First-principles data

compound; symmetry; case; functional; remark; result
tetragonal RuIr8; I4/mmm; (110) facet, thickness t = 22.9 Å; HISS; -; computed VBM–CBM gap 0.00 eV
CrMn2C; Cmcm; (110) surface, 12.6 Å film; DFT-PBEsol; doubtful; "mean NN distance 2.001 Å; film thickness (nucleus to nucleus) 12.28 Å; minimum nearest-neighbour distance 1.963 Å"
Hf6Zr2N; Fm-3m; (111) surface, 15.4 Å film; optB88-vdW; -; N(E) within ~0.2 eV of EF 1.224 states/eV per atom
SrYIr4; F-43m; neutral Ir-on-Y antisite, 24-atom cell; DFT-PBEsol; -; N(E) within ~0.4 eV of EF 0.880 states/eV per atom
orthorhombic CoPt2Cu4; Immm; (010) facet, thickness t = 3.6 Å; DFT-PBEsol; -; magnetic moment 0.35 μB per atom
monoclinic La2Ir2Cu; C2/m; neutral Va_Cu defect, 30-atom supercell; DFT (r2SCAN); -; "average nearest-neighbor outward relaxation at the defect site 0.098 Å; maximum change in position of a host atom 0.099 Å"
braggite PdPt3S4; -; Bi_S defect, 1 out of 16; PET-MAD-S 1.6 (machine-learned potential); -; energy of substitution 2.33 eV
tetragonal LaMnIn5; P4/mmm; Cd_In defect (12-fold site), 1 out of 20; DFT (r2SCAN); -; "N(E) within ~0.4 eV of EF 0.496 states/eV per atom; spin polarisation in the vicinity of the Fermi level -13.56 %; net magnetic moment of the simulation cell (spin only) 14.01 μ_B; largest on-site spin moment 3.913 μ_B"